Compound; Space group; Theory; Formation energy from the elements [eV/atom]
lead zinc fluoride (Pb2ZnF6); I4/mmm; SevenNet-l3i5 (machine-learned potential); -2.36